{"formula": "SnSe2O6", "sg": "P2_1/c, monoclinic", "xc": "PBEsol", "formation energy per atom [eV per atom]": -1.11}
{"formula": "Ta2Si", "sg": "I4/mcm, tetragonal", "xc": "rSCAN", "cell volume per atom [Å³ per atom]": 16.0}
{"formula": "Cu2Al3", "sg": "P-3m1, trigonal", "xc": "PBEsol+SOC", "D(E) averaged from about 0.4 eV below to about 0.4 eV above E_F [states/eV per atom]": 0.258}
{"formula": "Pb5S4Te", "sg": "R-3m, rhombohedral", "case": "(11-20) in-plane biaxial strain of +2%", "xc": "HSE06", "calculated bandgap energy [eV]": 0.80}
{"formula": "RbLiHgSe2", "sg": "I-4m2", "xc": "r2SCAN", "hole conductivity effective mass (directional harmonic mean) [m₀]": 0.380}
{"formula": "SnPbSi2O8", "sg": "P2/m", "xc": "N12", "cell volume per atom [Å³ per atom]": 10.2}
{"formula": "KLu2NbO6", "sg": "R3, rhombohedral", "xc": "PBEsol", "remark": "doubtful", "electron band mass [m₀]": 3.36}
{"formula": "LiKMoO4", "sg": "I-4, tetragonal", "xc": "LDA", "frequency of the lowest Γ-point optical mode (negative values denote imaginary frequencies) [cm^-1]": 62.78}
{"formula": "BaSnF6", "sg": "R-3m, rhombohedral", "xc": "r2SCAN+D3(BJ)-ATM", "frequency of the lowest Γ-point optical mode (negative values denote imaginary frequencies) [cm^-1]": -58.00, "direction-averaged optical dielectric constant": 2.288, "polarization-averaged long-wavelength refractive index": 1.513, "birefringence (n_e − n_o)": 0.028}
{"formula": "Ca3EuSn8", "sg": "P-3m1, trigonal", "xc": "PBEsol", "net magnetization [μB per atom]": 0.58}
{"formula": "FeSi", "sg": "P6/mmm, hexagonal", "xc": "r2SCAN+SOC", "D(E) averaged from about 0.2 eV below to about 0.2 eV above E_F [states/eV per atom]": 0.548, "maximum local spin moment [μ_B]": 1.522, "largest single-atom μ_orb (magnitude) [μ_B]": 0.030}
{"formula": "TiTaNi", "sg": "Fmmm", "xc": "r2SCAN", "intrinsic resistivity at 300 K [μΩ-cm]": 62.1}
{"formula": "Y2N", "sg": "R-3m, rhombohedral", "xc": "rVV10", "cell volume per atom [Å³ per atom]": 21.1}
{"formula": "CaMg2Ag3", "sg": "P4/mmm, tetragonal", "xc": "WC", "D(E) averaged from about 0.2 eV below to about 0.2 eV above E_F [states/eV per atom]": 0.392}
{"formula": "Al2GeS", "sg": "I-42d, tetragonal", "case": "-1.5% (110) biaxial strain, out-of-plane dimension fixed", "xc": "PBEsol", "frequency of the lowest Γ-point optical mode (negative values denote imaginary frequencies) [cm^-1]": 80.96}
{"formula": "CaC2", "sg": "P4_2/mnm, tetragonal", "xc": "evGW0@r2SCAN", "calculated bandgap energy [eV]": 4.44}